Computed values

1. Sr3CdIn6O12Te (R3m): r²SCAN+D3(BJ)-ATM average ε∞ 3.467, orientationally averaged refractive index in the long-wavelength limit 1.862